| Formula | Space group | Case | Theory | Remark | ΔE_sub [eV] |
|---|---|---|---|---|---|
| L12 Ru₃Nb | - | Sc-for-Ru substitution, 1 in every 24 substituted | DFT (r2SCAN) | doubtful | 0.22 |
| Zn₄NiRh₃ | P4/mmm | Au-for-Rh substitution (8-fold site), 1 in every 12 substituted | TM | doubtful: it includes the strain energy of another functional's geometry | -0.09 |
| Ta₄Ti₃SiC₄ | P3m1 | Mo-for-Ta substitution (site 1 of 4), 1 in every 16 substituted | DFT (r2SCAN) | - | 0.36 |
| HfSHBr | - | In-for-Hf substitution in a sheet, 1 in every 9 substituted | hybrid DFT (HSE06) | doubtful: it includes the strain energy of another functional's geometry | 5.46 |
| Nb₄Ta₂As₃P₃ | Cm | W-for-Nb substitution (site 1 of 4), 1 in every 12 substituted | mBEEF | doubtful: it includes the strain energy of another functional's geometry | 1.38 |
| CsCl-type iron monosilicide | - | In-for-Si substitution, 1 in every 16 substituted | AM05 | doubtful: it includes the strain energy of another functional's geometry | 3.02 |
| AuLaAs | P6₃/mmc | Sn-for-As substitution, 1 in every 8 substituted | hybrid DFT (HSE06) | - | 0.67 |
| B4 magnesium selenide | - | Ga-for-Mg substitution, 1 in every 24 substituted | WC | doubtful: it includes the strain energy of another functional's geometry | 2.47 |
| CoPt2Ni9 | P4/mmm | Ag substituting for Pt, 1 in 8 | PET-OMat-S (machine-learned potential) | - | 1.04 |
| Pt₉NbSc₂ | P4/mmm | Ni-for-Pt substitution (site 2 of 4), 1 in every 18 substituted | DFT (r2SCAN) | - | 0.84 |
| ordered AlP₀.₆₂₅Sb₀.₃₇₅ | Amm2 | Ge-for-P substitution (site 1 of 4), 1 in every 20 substituted | PET-MAD-S 1.6 (machine-learned potential) | - | 1.74 |
| CdGa2O4 | P-42m | Si substituting for Ga, 1 in 8 | r²SCAN+D3(BJ) | doubtful | -2.06 |